zinc-blende gallium(III) arsenide, tin dopant on an arsenic site (Sn_As), charge state +1, 2 unpaired electrons, free-carrier scattering neglected, defect concentration 1 × 10²⁰ cm⁻³ by HSE06 (partly with r²SCAN force constants) + T-matrix and Boltzmann transport (remark: the same calculation in r2SCAN missed its lab check on dopants that give free carriers; the defect's scattering is probably a little low; leaves out scattering by the defect's spin or reorientation; rough, as its electronic state depends on the k-points) => lattice thermal conductivity (LTC) at T = 200 K 34.9 W/(m K), lattice thermal conductivity (LTC) at T = 400 K 20.2 W/(m K), lattice thermal conductivity (LTC) at T = 600 K 14.3 W/(m K)